r2SCAN+D3(BJ) run on rhombohedral Cd4Zn3S6Se [R3m], at 1 GPa finished: average volume per atom = 22.5 A^3/atom